Formula, Space group, Theory, Result
orthorhombic Na₄CdO₃, "Imm2, No. 44", DFT-r2SCAN, Fröhlich coupling α of the electrons 2.16; binding of the electrons' large polaron 88.3 meV; Fröhlich coupling α of the holes 10.28; mean energy of the longitudinal polar phonons 40 meV; electronic permittivity behind the polarons 3.36; static permittivity behind the polarons 10.3
tetragonal AlTaO₄ (aluminum tantalate), "I4₁md, No. 109", DFT-r2SCAN, Fröhlich coupling α of the electrons 3.19; binding of the electrons' large polaron 276.2 meV; Fröhlich coupling α of the holes 3.45; binding of the holes' large polaron 301.3 meV; electronic permittivity behind the polarons 4.31; static permittivity behind the polarons 29.5
monoclinic BiI₃ (bismuth triiodide), "C2/m, No. 12", r2SCAN+rVV10, Fröhlich coupling α of the electrons 2.03; binding of the electrons' large polaron 26.8 meV; mean energy of the longitudinal polar phonons 13 meV; static permittivity behind the polarons 42.6
tetragonal CaZnF₄, "I4₁/a, No. 88", DFT-r2SCAN, Fröhlich coupling α of the electrons 5.19; binding of the electrons' large polaron 228.4 meV; Fröhlich coupling α of the holes 27.18; mean energy of the longitudinal polar phonons 41 meV; electronic permittivity behind the polarons 2.27; static permittivity behind the polarons 12.3
trigonal Li₂HfN₂, "P-3m1, No. 164", DFT-r2SCAN, Fröhlich coupling α of the electrons 1.76; binding of the electrons' large polaron 129.8 meV; Fröhlich coupling α of the holes 1.43; binding of the holes' large polaron 105.2 meV; electronic permittivity behind the polarons 6.43; static permittivity behind the polarons 32.4
orthorhombic Au₂SO₄ (gold(I) sulfate), "C222, No. 21", DFT-PBE, Fröhlich coupling α of the electrons 0.78; binding of the electrons' large polaron 53.8 meV; Fröhlich coupling α of the holes 0.84; binding of the holes' large polaron 59.8 meV; electronic permittivity behind the polarons 3.50; static permittivity behind the polarons 4.3
NaInBr2, P4/mmm, r2SCAN+rVV10, Fröhlich coupling α of the electrons 2.04; binding of the electrons' large polaron 37.1 meV; Fröhlich coupling α of the holes 1.69; binding of the holes' large polaron 30.6 meV; mean energy of the longitudinal polar phonons 18 meV; static permittivity behind the polarons 18.7
orthorhombic Rb₃LuP₂, "Ibam, No. 72", r2SCAN+rVV10, Fröhlich coupling α of the electrons 1.83; binding of the electrons' large polaron 38.1 meV; Fröhlich coupling α of the holes 2.89; binding of the holes' large polaron 61.3 meV; mean energy of the longitudinal polar phonons 20 meV; static permittivity behind the polarons 10.2
trigonal Li₂PbS₂, "P-3m1, No. 164", r2SCAN+rVV10, Fröhlich coupling α of the electrons 1.96; binding of the electrons' large polaron 62.7 meV; Fröhlich coupling α of the holes 1.94; binding of the holes' large polaron 61.8 meV; mean energy of the longitudinal polar phonons 31 meV; static permittivity behind the polarons 25.6
trigonal Na₂PbSe₂, "P-3m1, No. 164", r2SCAN+rVV10, Fröhlich coupling α of the electrons 2.00; binding of the electrons' large polaron 34.8 meV; Fröhlich coupling α of the holes 3.23; binding of the holes' large polaron 56.5 meV; mean energy of the longitudinal polar phonons 17 meV; static permittivity behind the polarons 34.5
Ge4Ir2S5, Cmc21, DFT-r2SCAN, Fröhlich coupling α of the electrons 0.46; binding of the electrons' large polaron 16.3 meV; mean energy of the longitudinal polar phonons 35 meV; electronic permittivity behind the polarons 11.07; static permittivity behind the polarons 15.6
tetragonal NaSrP, "P4/nmm, No. 129", DFT-r2SCAN, Fröhlich coupling α of the electrons 1.18; binding of the electrons' large polaron 38.4 meV; Fröhlich coupling α of the holes 1.48; binding of the holes' large polaron 48.3 meV; mean energy of the longitudinal polar phonons 32 meV; electronic permittivity behind the polarons 6.75